Calculated properties

Compound & System & Method & Remark & Desorption energy of the etch product [eV] \\
\hline
MgF2 (110) & reaction Mg(OCH3)* + F* → Mg vacancy + MgF(OCH3)(g) at a top Mg atom (originally bonded to 5 F), 1.58 nm² cell & r²SCAN+rVV10 & not checked against measurements & 6.22 \\